Simulation summary

We ran ωB97M-V//r2SCAN+rVV10 on XeF2 adsorbed on Si(110), with one H on each top Si atom (coverage 0.80 per nm², reacted: split into Xe (unbound) and 2 × F (on Si), 2 Xe-F bonds opened) (remark: not checked against measurements; other products may be lower) and found that its reaction energy for chemisorption from the gas, with reaction at the surface (negative = exothermic) is -6.67 eV.